Computed values

Crystal, System, Theory, Remark, ¹⁷O C_Q [MHz], η (EFG)
a-InGaZnO4 model prepared by cooling at 270 K/ps, "O atom (bonded to 1 In and 2 Zn at 1.89 to 2.08 Å), defect-free, melt-quenched sample 6", DFT (r2SCAN), such values missed their lab check; a learned potential made the glass, 4.48, 0.65